Q: What does HSE06 hybrid DFT give for the P–P complex (P_{Si}–P_{Si}) in Si2N2O (Cmc21) (charge -1, spin 1/2, about C1 symmetry, nucleus: O with 1 P at 1.62 Å and 1 Si at 1.64 Å, 1.62 Å from the atom with the most spin) (remark: this charge is never the stable one)?
A: The ¹⁷O Fermi contact term is -15.2 MHz, the ¹⁷O anisotropic HFCC A_aniso (A∥ = A_iso + 2A_aniso) is -13.9 MHz, the ¹⁷O nuclear quadrupole coupling e²Qq/h is -5.53 MHz, the η_Q is 0.47, the N↑ − N↓ in the atom's Voronoi cell is 0.088 electrons and the spin-up minus spin-down s occupation in the atom's PAW sphere is 0.002 electrons.

Q: What does r2SCAN meta-GGA give for Mg migration by the interstitial mechanism in TaN (P-6m2)?
A: The local magnetic moment on Mg in the most stable configuration is 0 μB, the ΔV_rel (ground state) is 14.7 Å^3, the shortest Mg-N distance in the lowest-energy state is 1.84 angstrom and the shortest Mg-Ta distance in the lowest-energy state is 2.37 angstrom.

Q: What does ωB97M-V//ωB97X-D3(BJ) give for the gas-phase dissociative ionization e⁻ + FeCpMe(CO)2 → FeCpMe(CO) + CO⁺ + 2 e⁻ (remark: not checked against measurements)?
A: The thermochemical reaction threshold ΔE(0 K) is 15.31 eV.

Q: What does rev-vdW-DF2 give for the elementary step Al(CH3)2* + * → Al(CH3)* + CH3* on Co(0001)?
A: The r(Al···C) of the scissile bond in the transition structure is 2.22 angstrom, the magnitude of the imaginary vibrational wavenumber at the saddle point, slab kept rigid is 67 cm-1, the net Bader charge of the adsorbate at the transition state is 0.71 e and the ΔE_ZPE‡ for the forward reaction is 0.00 eV.

Q: What does RPBE on r²SCAN geometries give for an added Ga atom in a-Ti38B25N37 (atom relaxed after insertion at the largest voids, unweighted mean over sites) (remark: the same calculation in r2SCAN missed its lab check; a learned potential made the glass; some hops end in hardly any well; single hops understate the barrier to diffusion)?
A: The energy barrier of the most facile single hop is 1.00 eV and the E_sol(TS) of the lowest-barrier hop, ref. bulk Ga is 2.26 eV.

Task: estimate the PW6B95-D3(BJ)//ωB97X-D3(BJ) result for the gas-phase protolysis SiH(N(CH3)2)3 + HI → SiHI(N(CH3)2)2 + HN(CH3)2.
Answer: enthalpy of reaction at 298 K -28.3 kJ/mol

Q: What does PBEsol on r²SCAN+rVV10 geometries give for a free-standing (101) film of 6 cation layers cut from tetragonal (P42/nmc) ZrO2 (indexed on a 3.6 × 3.6 × 5.2 Å cell, bare, doped with 1 Hf for Zr per 45 Å² cell, dopants in the outermost cation layer) (remark: not checked against measurements)?
A: The solution energy (taking up monoclinic HfO2 and giving off monoclinic ZrO2) is 0.140 eV per Hf and the doping-induced change in the vacuum level difference (dopant-side surface minus opposite surface) is 0.04 eV.

Task: estimate the ωB97M-V/SMD//B3LYP-D4 result for the aqueous cleavage of the Si-O bond of SiF3-OAl(OH)3⁻ (a cluster model of a silicate of Al) by F⁻ (3 additional explicit H₂O, etchant at 1 mol L⁻¹, associative reaction path) (remark: this method missed its lab check; continuum solvation is poor at so high a charge; the metal has fewer neighbors than in many solids, so may react far more easily than its film; the metal may hold too few waters; forms with a further bridge, which can be much lower, were left out).
Answer: gas-phase electronic contribution to the activation free energy at 25 °C 230.7 kJ/mol, continuum solvation contribution to the Gibbs energy of activation at 25 °C -258.0 kJ/mol, ΔZPVE term in ΔG‡ (25 °C) 3.1 kJ/mol, thermal enthalpy part of the Gibbs energy barrier at 25 °C -10.5 kJ/mol and -TΔS term in the Gibbs free energy barrier at 25 °C 83.1 kJ/mol

Q: What does optB88-vdW//rev-vdW-DF2 give for the step HCOOH* → CHOH* + O* on TMM-precovered Ru(0001) (2.9 TMM/nm²) (1.02 nm² cell, tmm: trimethylenemethane) (remark: the same calculation in rev-vdW-DF2 missed its lab check on clean surfaces' barriers; the barrier may be too high, as the path starts above the reactants' lowest state)?
A: The activation energy from the adsorbed reactant is 1.08 eV, the energy of the activated complex relative to the reactant in the gas phase is 0.60 eV and the transition-state energy relative to that on the clean surface, both referenced to the gas phase is 0.83 eV.

Task: estimate the r2SCAN meta-GGA result for a Ga atom (bonded to 4 O; 2.94 Å from the defect) at an O vacancy (charge +2; the missing O was bonded to 2 Ga and 1 Zn; nearest metals Zn at 2.5 Å, Ga at 2.9 Å, Ga at 2.9 Å, Zn at 2.9 Å and Ga at 3.1 Å) in amorphous oxide of Ga and Zn in the atomic ratio 1:1 (remark: such values missed their lab check; a learned potential made the glass; includes a lasting rearrangement of the glass).
Answer: ⁷¹Ga NMR quadrupolar coupling parameter C_Q -33.8 MHz and asymmetry parameter η of the electric field gradient tensor 0.88

Task: estimate the DD-r²SCAN result for the vacancy–Cd complex (V_{Ga}–Cd_{Ga}) in wurtzite GaN (total spin moment of 3 μB in the -1 charge state and 2 μB in the -2 charge state) (remark: the spin is unsure; the pair isn't bound at some charges; such barriers missed their lab check, and real ones can be far lower).
Answer: Marcus barrier for electron capture in charge state -1 0.52 eV and non-radiative hole-capture barrier by Marcus theory, starting from charge state -2 0.85 eV

Task: estimate the r2SCAN meta-GGA result for ZrO2 (P21/c) (baddeleyite cell with a < b < c and β = 99°, tensile strain along [100] under uniaxial-stress conditions).
Answer: lateral strain normal to both the tensile axis and [010] at 1% elongation -0.1 %, lateral strain normal to both the tensile axis and [010] at 2.5% elongation -0.3 %, lateral strain normal to both the tensile axis and [010] at 5% elongation -0.9 %, lateral strain normal to both the tensile axis and [010] at 7.5% elongation -1.6 %, lateral strain normal to both the tensile axis and [010] at 8.8% elongation -1.9 % and lateral strain normal to both the tensile axis and [010] at 10% elongation -2.3 %